DFT results

## non-crystalline SiO2 with 4.1 surface OH groups per square nanometer, reaction [C2H3O2]* + HfCp2Me2 → Me* + [C2H3O2]Hf(C5H5)2Me (HfCp2Me2 = bis(cyclopentadienyl)dimethylhafnium) at a full inhibitor layer of acetic acid (bound by AcOH + OH* → C2H3O2* + H2O; 3.4 per nm²), 10 Pa gas pressure, 1.45 nm² cell
transition-state theory on r2SCAN+rVV10 results
remark: not checked against measurements; a higher saddle may lie on the way; an unconfirmed saddle; one patch of a glass that a learned potential made; the slab has a lower form; with estimated vibrations
Arrhenius Ea of the reaction from the adsorbed state at 250 °C: 1.12 eV
log10 of the forward prefactor in s⁻¹ at 250 °C, with the adsorbed state as the initial state: 12.0
base-10 logarithm of the unimolecular rate constant from the adsorbed state in s⁻¹ at 250 °C: 1.2
decadic logarithm of the reverse reaction rate constant, k in s⁻¹, at 250 °C: -6.3
log10 of the fraction of impinging molecules that react at 250 °C: -9.9

## non-crystalline Al2O3 with 7.2 surface OH groups per square nanometer, reaction [C2H3O2]* + Mo(MeCp)(CO)2(NO) → [C2H3O2]Mo(MeCp)(CO)(NO)* + CO (Mo(MeCp)(CO)2(NO) = dicarbonyl(methylcyclopentadienyl)(nitrosyl)molybdenum) at a full inhibitor layer of acetic acid (bound by AcOH + OH* → C2H3O2* + H2O; 5.4 per nm²), 10 Pa gas pressure, 1.11 nm² cell
transition-state theory on r2SCAN+rVV10 results
remark: not checked against measurements; from a constrained structure, not a true saddle; one patch of a glass that a learned potential made; the reference layer relaxed to a lower form; the slab has a lower form; with estimated vibrations
Arrhenius Ea of the reaction from the adsorbed state at 250 °C: 1.59 eV
log10 of the forward prefactor in s⁻¹ at 250 °C, with the adsorbed state as the initial state: 11.7
base-10 logarithm of the unimolecular rate constant from the adsorbed state in s⁻¹ at 250 °C: -3.6
decadic logarithm of the reverse reaction rate constant, k in s⁻¹, at 250 °C: 9.9
log10 of the fraction of impinging molecules that react at 250 °C: -15.8

## clean Ru(0001) surface, reaction HfCp(OMe)3 → C8H13HfO3* + H* (by C-H scission; HfCp(OMe)3 = (cyclopentadienyl)trimethoxohafnium) at a full inhibitor layer of aniline (bound by aniline → C6H6N* + ½ H2; 1.9 per nm²), less one molecule per cell,, 10 Pa gas pressure, 1.57 nm² cell
transition-state theory on rev-vdW-DF2//r2SCAN+rVV10 results
remark: not checked against measurements; with estimated vibrations
Arrhenius Ea of the reaction from the adsorbed state at 250 °C: 0.33 eV
base-10 logarithm of the unimolecular rate constant from the adsorbed state in s⁻¹ at 250 °C: 9.9
decadic logarithm of the reverse reaction rate constant, k in s⁻¹, at 250 °C: 3.3
log10 of the fraction of impinging molecules that react at 250 °C: -0.1

## amorphous Si3N4 surface with 4.3 NH2 nm⁻² and 4.3 NH nm⁻², reaction MeSH → SMe* + H* (by S-H scission, opening one of the surface's Si-N bonds; MeSH = methanethiol), 10 Pa gas pressure, 1.16 nm² cell
transition-state theory on optB88-vdW//r2SCAN+rVV10 results
remark: r2SCAN+rVV10 missed its lab check on sticking probabilities; its edge-sharing tetrahedra may be unusually reactive; one patch of a glass that a learned potential made; the slab has a lower form; with estimated vibrations
Arrhenius Ea of the reaction from the adsorbed state at 250 °C: 0.68 eV
base-10 logarithm of the unimolecular rate constant from the adsorbed state in s⁻¹ at 250 °C: 6.6
decadic logarithm of the reverse reaction rate constant, k in s⁻¹, at 250 °C: 7.8
log10 of the one-way (forward) rate per site in s⁻¹ at 250 °C, with no reverse reaction: 0.6

## bare Cu(111), reaction [C4H10N]* + HfCl4 → Cl* + [C4H10N]HfCl3 at a full inhibitor layer of butylamine (bound by BuNH2 → C4H10N* + ½ H2; 6.1 per nm²), less one molecule per cell,, 1.48 nm² cell, gas at 10 Pa
transition-state theory on r2SCAN+rVV10 results
remark: not checked against measurements; from a constrained structure, not a true saddle; the top may be a constrained point on the way into the layer; with estimated vibrations
Arrhenius Ea of the reaction from the adsorbed state at 250 °C: 0.54 eV
log10 of the forward prefactor in s⁻¹ at 250 °C, with the adsorbed state as the initial state: 12.7
base-10 logarithm of the unimolecular rate constant from the adsorbed state in s⁻¹ at 250 °C: 7.6
decadic logarithm of the reverse reaction rate constant, k in s⁻¹, at 250 °C: 1.9
log10 of the fraction of impinging molecules that react at 250 °C: -5.6

## native-oxide model for ruthenium consisting of a disordered RuO2 layer on Ru(0001) with 3.8 OH per square nanometre, reaction OH* + Hacac → acac* + H2O (Hacac = acetylacetone (enol)), 10 Pa gas pressure, 1.57 nm² cell
transition-state theory on rev-vdW-DF2//r2SCAN+rVV10 results
remark: this method missed its lab check on sticking probabilities; an unconfirmed saddle; its electronic state is in doubt; one patch of a glass that a learned potential made; with estimated vibrations
Arrhenius Ea of the reaction from the adsorbed state at 250 °C: 0.66 eV
base-10 logarithm of the unimolecular rate constant from the adsorbed state in s⁻¹ at 250 °C: 6.7
decadic logarithm of the reverse reaction rate constant, k in s⁻¹, at 250 °C: 12.7
log10 of the fraction of impinging molecules that react at 250 °C: -3.9

## non-crystalline HfO2 with 6.7 surface OH groups per square nanometer, reaction O-H* + MoCl5 → O-MoCl4* + HCl at a full inhibitor layer of butylphosphonic acid (bound by BuPO3H2 + OH* → PC4H10O3* + H2O; 3.3 per nm²), 10 Pa gas pressure, 1.19 nm² cell
transition-state theory on HSE06-D3(BJ)//r2SCAN+rVV10 results
remark: not checked against measurements; a higher saddle may lie on the way; an unconfirmed saddle; one patch of a glass that a learned potential made; with estimated vibrations
Arrhenius Ea of the reaction from the adsorbed state at 400 °C: 0.61 eV
base-10 logarithm of the unimolecular rate constant from the adsorbed state in s⁻¹ at 400 °C: 7.3
decadic logarithm of the reverse reaction rate constant, k in s⁻¹, at 400 °C: 9.3
log10 of the fraction of impinging molecules that react at 400 °C: -5.1

## bare TiN(100), reaction [C4H9S]* + WF6 → F* + [C4H9S]WF5 at a full inhibitor layer of butanethiol (bound by BuSH → C4H9S* + ½ H2; 5.6 per nm²), 1.78 nm² cell, gas at 10 Pa
transition-state theory on r2SCAN+rVV10 results
remark: not checked against measurements; from a constrained structure, not a true saddle; its electronic state is in doubt; the constraint may raise the top; the reference layer relaxed to a lower form; the top may be a constrained point on the way into the layer; with estimated vibrations
Arrhenius Ea of the reaction from the adsorbed state at 400 °C: 1.56 eV
log10 of the forward prefactor in s⁻¹ at 400 °C, with the adsorbed state as the initial state: 10.9
base-10 logarithm of the unimolecular rate constant from the adsorbed state in s⁻¹ at 400 °C: -0.8

## clean Mo(110) surface, reaction AlEt3 → AlEt2* + Et* (AlEt3 = triethylaluminium) at a full inhibitor layer of (dimethylamino)trimethylsilane (bound by SiMe3(NMe2) → SiC5H14N* + ½ H2; 2.0 per nm²), 10 Pa gas pressure, 1.54 nm² cell
transition-state theory on r2SCAN+rVV10 results
remark: not checked against measurements; the inhibitors move aside, over an unknown barrier; with estimated vibrations
Arrhenius Ea of the reaction from the adsorbed state at 250 °C: 0.24 eV
log10 of the forward prefactor in s⁻¹ at 250 °C, with the adsorbed state as the initial state: 13.0
base-10 logarithm of the unimolecular rate constant from the adsorbed state in s⁻¹ at 250 °C: 10.8
decadic logarithm of the reverse reaction rate constant, k in s⁻¹, at 250 °C: 3.2
log10 of the fraction of impinging molecules that react at 250 °C: 0.0

## bare W(110), reaction Si(OH)(OtBu)3 → C12H27O4Si* + H* (by C-H scission; Si(OH)(OtBu)3 = tris(tert-butoxy)(hydroxy)silane), 1.13 nm² cell, gas at 10 Pa
transition-state theory on optB88-vdW//r2SCAN+rVV10 results
remark: r2SCAN+rVV10 missed its lab check on sticking probabilities; crowded by its periodic images; the adsorbed molecule has a nearly broken bond; with estimated vibrations
Arrhenius Ea of the reaction from the adsorbed state at 250 °C: 0.47 eV
base-10 logarithm of the unimolecular rate constant from the adsorbed state in s⁻¹ at 250 °C: 8.2

## hydroxylated m-ZrO2(-111) slab carrying 4.5 bridging OH per nm², reaction O-H* + MoCp2H2 → O-MoH2(C5H5)* + CpH (MoCp2H2 = bis(cyclopentadienyl)dihydridomolybdenum), 10 Pa gas pressure, 1.33 nm² cell
transition-state theory on rev-vdW-DF2//r2SCAN+rVV10 results
remark: this method missed its lab check on sticking probabilities; includes a rearrangement of the surface
Arrhenius Ea of the reaction from the adsorbed state at 250 °C: 1.43 eV
base-10 logarithm of the unimolecular rate constant from the adsorbed state in s⁻¹ at 250 °C: -1.1